thermal ALD of Co on Co(0001) from Co(tmeda)Cl2, then HCOOH, doses: 10 Pa for 2 s then 100 Pa for 10 s, with 5 s purges, tmeda: tetramethylethylenediamine
functional: a mean-field microkinetic model on r²SCAN+rVV10//rev-vdW-DF2 (worse than guessing on published processes)
remark: this model missed its lab check; the model has no sink for the precursor's carbon, so any that stays limits growth; no growth of Co, with solid C favoured; that may be false, as this functional puts deposition too far uphill
net per-cycle Co growth at 100 °C: 0.00 atoms/nm²
net per-cycle Co growth at 200 °C: 0.0074 atoms/nm²